Task: estimate the SevenNet-l3i5+D3(BJ) (machine-learned potential) result for a Cl-on-S substitution (site 3 of 3) in orthorhombic ordered W0.5Mo0.5S1.5Se0.5 [Pmc21, #26] (site fraction 1/12).
Answer: ΔE_sub 0.23 eV

Task: estimate the PET-OMat-S (machine-learned potential) result for a Hf-on-Sc substitution in rhombohedral Sc2Pd4ZnIn [R-3m, #166] (site fraction 1/8).
Answer: ΔE_sub 0.46 eV

Task: estimate the DFT-PBEsol result for Al substituting for Hg in Cd2HgS2Se [Cmc21] (1 in 6).
Answer: ΔE_sub -1.02 eV

Q: What does DFT-PBEsol give for an In-on-Ga substitution in tetragonal Ca5GaGe2 [I4/mcm, #140] (site fraction 1/4)?
A: The ΔE_sub is -0.22 eV.

Q: What does DFT-HSE06 give for a Ge-on-Al substitution in orthorhombic ordered In0.5Al0.5P0.5As0.5 [I212121, #24] (site fraction 1/8) (remark: doubtful: it includes the strain energy of another functional's geometry)?
A: The ΔE_sub is 2.27 eV.

Q: What does DFT (LDA) give for a Pb-on-Mg substitution in tetragonal CaMgP [I4/mmm, #139] (site fraction 1/10) (remark: doubtful: it includes the strain energy of another functional's geometry)?
A: The ΔE_sub is 1.26 eV.

Q: What does DFT-HSE06 give for a Sc-on-Ti substitution (site 1 of 3) in monoclinic Ti5Sn2 [C2/m, #12] (site fraction 1/20)?
A: The ΔE_sub is 0.01 eV.

Task: estimate the PET-MAD-S 1.6 (machine-learned potential) result for a Bi-on-Sn substitution in trigonal Ta6CoSn2 [P31m, #157] (site fraction 1/6).
Answer: ΔE_sub 1.15 eV